{"compound": "La-Ir-Ga compound La5IrGa2", "space_group": "Pbam", "system": "(010) surface plane, slab thickness = 12.1 Å", "method": "HSE06", "theoretical electronic band gap [eV]": 0.0}
{"compound": "In2Ga2PSb3", "space_group": "R-3m", "system": "(11-20) surface plane, slab thickness = 9.9 Å", "method": "HSE06", "theoretical electronic band gap [eV]": 0.0}
{"compound": "Y-Al compound Y3Al", "space_group": "Pm-3m", "system": "(311) surface plane, slab thickness = 8.5 Å", "method": "HSE12s", "theoretical electronic band gap [eV]": 0.0}
{"compound": "Ti-Nb-Pd-Zn compound TiNbPdZn", "space_group": "P4mm", "system": "(110) surface plane, slab thickness = 5.9 Å", "method": "HSE06", "theoretical electronic band gap [eV]": 0.0}
{"compound": "BaCoTe2O8", "space_group": "C2/m", "method": "PBEsol+DMFT", "theoretical electronic band gap [eV]": 2.1}
{"compound": "Nb2CuC", "space_group": "P63/mmc", "system": "(11-20) surface, 7.8 Å film", "method": "N12", "theoretical electronic band gap [eV]": 0.0}
{"compound": "CsRb3Br4F4", "space_group": "Amm2", "method": "DD-RSH-CAM+SOC", "theoretical electronic band gap [eV]": 5.9}
{"compound": "Cs2OsO2Cl4", "space_group": "I4/mmm", "system": "(100) surface plane, slab thickness = 3.6 Å", "method": "HSE06", "theoretical electronic band gap [eV]": 3.5}